First-principles data

According to PBE+D3(BJ), the (10-10) surface of wurtzite ZnSe (P63mc) (13.8 Å film) has an ionization potential (IP) of 5.7 eV. Measurements on ZnSe (F-43m) find an ionisation energy of 6.7 eV (sum of band gap and electron affinity). At the GGA-PBEsol level, the (110) surface plane of Si (elemental silicon) (H-capped slab of thickness 9.6 Å) shows an ionization potential (IP) of 4.7 eV. According to HSE06@PBE, a sheet of Bi2Sb2SeS3Te2 (Pm) (1 layer) (remark: doubtful) has an ionization potential (IP) of 6.0 eV. At the RPBE level, SnSi2(100) surface (I4_1/amd) (H-capped slab of thickness 8.2 Å) shows an ionization potential (IP) of 4.3 eV.